First-principles data

According to PBEsol, the (101) Bi1 Mg8 surface in I4/mmm (12.1 Å thick layer) has a DOS near EF (about ±0.2 eV) of 0.491 states/eV per atom. At the r2SCAN level, the (010) Pd2 Se3 surface in Pbcn (13.0 Å thick layer) shows a DOS near EF (about ±0.2 eV) of 0.574 states/eV per atom. According to r2SCAN, a thin (110)-oriented layer of Eu1 In4 (with a thickness of about 9 Å) has a DOS near EF (about ±0.2 eV) of 0.477 states/eV per atom, a spin polarization around the Fermi energy of 22.34 % and a maximum spin magnetic moment on a single atom of 7.003 μB. According to HSE06, the (001) surface of Y3Cu2Zn4 in C2/m (15.1 Å film) has a DOS near EF (about ±0.2 eV) of 0.648 states/eV per atom. At the v2-sregTM level, Rh3 Ta2 in Fdd2 shows a DOS near EF (about ±0.2 eV) of 0.677 states/eV per atom. According to HSE06, the (11-20) surface of TaNb2VN4 in P-6m2 (4.3 Å film) has a DOS near EF (about ±0.2 eV) of 0.451 states/eV per atom. At the r2SCAN level, the (001) Nb1 Sn1 Zr1 surface in I4/mmm (15.4 Å thick layer) shows a DOS near EF (about ±0.2 eV) of 0.607 states/eV per atom. According to LDA, the (100) Ba1 Mg2 Sn2 surface in P4/nmm (9.7 Å thick layer) has a DOS near EF (about ±0.2 eV) of 0.323 states/eV per atom. At the vdW-DF level, the (110) Fe3 Mn1 Pd1 Pt1 surface in Pmm2 (4.3 Å thick layer) shows a DOS near EF (about ±0.2 eV) of 0.861 states/eV per atom, a spin polarization around the Fermi energy of -59.48 % and a maximum spin magnetic moment on a single atom of 3.946 μB. According to WC, Ir2Rh in I4/mmm has a DOS near EF (about ±0.2 eV) of 1.006 states/eV per atom and an average band velocity magnitude at EF of 6.113 10⁵ m/s. According to GAM, the (110) Sc2 Ti1 Zn3 surface in P4/mmm (9.1 Å thick layer) has a DOS near EF (about ±0.2 eV) of 1.279 states/eV per atom. According to r2SCAN+SOC, the (100) Ag1 Ga2 Pt1 Sr1 surface in P4/nmm (8.8 Å thick layer) (remark: doubtful) has a DOS near EF (about ±0.2 eV) of 0.517 states/eV per atom. At the r2SCAN level, the (100) Cu1 Se1 Y2 surface in Cmcm (15.4 Å thick layer) shows a DOS near EF (about ±0.2 eV) of 0.707 states/eV per atom. At the OFR2 level, the (100) Mg1 Ni2 P2 surface in I4/mmm (7.6 Å thick layer) shows a DOS near EF (about ±0.2 eV) of 0.470 states/eV per atom. At the PBEsol level, Mn1 Mo1 V2 in F-43m shows a DOS near EF (about ±0.2 eV) of 0.545 states/eV per atom, an average band velocity magnitude at EF of 4.931 10⁵ m/s, a G_VRH of 98.50 GPa, a Hill-averaged Young's modulus of 261.0 GPa, a c11 of 446.4 GPa and a c12 of 149.7 GPa. According to r2SCAN+SOC, the (100) surface of Cs2AgF4 in I4/mmm (11.1 Å film) has a DOS near EF (about ±0.2 eV) of 0.398 states/eV per atom. At the LDA level, the (010) surface of MoPd5 in Cmmm (5.8 Å film) shows a DOS near EF (about ±0.2 eV) of 1.087 states/eV per atom. At the rVV10 level, a sheet of Hf3Te2 in I4/mmm (3 layers) shows a DOS near EF (about ±0.2 eV) of 0.544 states/eV per atom. According to HSE06, the (101) In1 S4 Sc8 surface in I4/m (6.9 Å thick layer) has a DOS near EF (about ±0.2 eV) of 0.490 states/eV per atom. At the OFR2 level, the (110) Ir1 Pt8 surface in I4/mmm (17.6 Å thick layer) shows a DOS near EF (about ±0.2 eV) of 1.796 states/eV per atom. According to HSE06, the (0001) Ag1 Pd3 surface in P6_3/mmc (6.9 Å thick layer) has a DOS near EF (about ±0.2 eV) of 0.364 states/eV per atom. At the r2SCAN level, Hf2 Si1 Zn1 in P2_1/m shows a DOS near EF (about ±0.2 eV) of 0.493 states/eV per atom. According to LDA, the (100) surface of ScMo5 in Cmmm (11.1 Å film) has a DOS near EF (about ±0.2 eV) of 0.843 states/eV per atom. At the r2SCAN level, the (010) surface of Y2IrNi in P21/m (6.1 Å film) shows a DOS near EF (about ±0.2 eV) of 0.728 states/eV per atom. According to LDA, the (110) surface of NbVRu2 in P4/mmm (8.2 Å film) has a DOS near EF (about ±0.2 eV) of 1.101 states/eV per atom. At the r2SCAN+rVV10 level, SrAg2GeSi in I4mm shows a DOS near EF (about ±0.2 eV) of 0.283 states/eV per atom. At the LDA level, the (010) Ag6 Ga5 Zn1 surface in C2/m (4.4 Å thick layer) (remark: doubtful) shows a DOS near EF (about ±0.2 eV) of 0.615 states/eV per atom. At the r2SCAN+SOC level, As1 Hf1 Sb1 Zr1 in P-6m2 shows a DOS near EF (about ±0.2 eV) of 0.252 states/eV per atom. At the PBEsol level, the (0001) surface of TaSn2 in P6422 (9.8 Å film) shows a DOS near EF (about ±0.2 eV) of 1.026 states/eV per atom. At the r2SCAN level, the (100) Er1 Os2 Si2 surface in I4/mmm (4.1 Å thick layer) (remark: doubtful: the cell isn't fully relaxed) shows a DOS near EF (about ±0.2 eV) of 1.016 states/eV per atom, a spin polarization around the Fermi energy of -29.00 % and a maximum spin magnetic moment on a single atom of 2.783 μB. According to LDA, the (001) Ga1 Mn1 Sn1 surface in I4/mmm (18.3 Å thick layer) has a DOS near EF (about ±0.2 eV) of 0.843 states/eV per atom, a spin polarization around the Fermi energy of -17.02 % and a maximum spin magnetic moment on a single atom of 2.069 μB. According to vdW-DF3-opt2, the (10-10) surface of MoPd2Au2 in P-3m1 (7.2 Å film) has a DOS near EF (about ±0.2 eV) of 0.789 states/eV per atom.